atomic H on acac-precovered Rh(211) (2.2 acac/nm²) (1.78 nm² cell, acac: acetylacetonate) was studied in rev-vdW-DF2, where its smallest bond length between H of the adsorbate and Rh of the surface equals 1.81 Å.